Calculated properties

* Ti2CN (P4/mmm), (110) surface, 8.5 Å film: DFT (PBE) (remark: doubtful: it includes the strain energy of another functional's geometry) surface energy per unit area 1.30 J/m2
* antifluorite potassium sulfide, (111) surface plane, 4.3 Å thin film: DFT (PBEsol) (remark: doubtful: it includes the strain energy of another functional's geometry) surface energy per unit area 0.20 J/m2